{"formula": "ordered Mg0.2Cd0.6Hg0.2Se0.2Te0.8", "sg": "Cm", "xc": "r2SCAN meta-GGA", "electron effective mass [electron masses]": 0.10}
{"formula": "LiYS2", "sg": "P-3m1", "xc": "DFT-LDA", "formation energy [eV per atom]": -2.11}
{"formula": "Ca3SeSiC2", "sg": "Cmmm", "xc": "SevenNet-l3i5 (machine-learned potential)", "remark": "doubtful: the cell and its end members may not have kept one structure", "energy of mixing from Ca3SeC3 and Ca3SeSi3 in the Cmmm structure [meV/atom]": 307.4}
{"formula": "In2ZnSr3", "sg": "P4/mmm", "xc": "r2SCAN meta-GGA", "volume [Å³ per atom]": 32.1}
{"formula": "AlInZnSe3Te", "sg": "P1", "xc": "PET-OMAD-S (machine-learned potential)", "remark": "without LO-TO splitting", "highest zone-center phonon [cm⁻¹]": 347}
{"formula": "HfPt2S6", "sg": "R-3", "xc": "vdW-DF3-opt2", "electron effective mass [electron masses]": 0.74}
{"formula": "MnBa2O3", "sg": "Immm", "xc": "rMS-RPBEl", "magnetic moment [μB per atom]": 0.55}
{"formula": "HfTiSb", "sg": "I4/mmm", "xc": "vdW-DF3-opt2", "formation energy [eV per atom]": -0.39}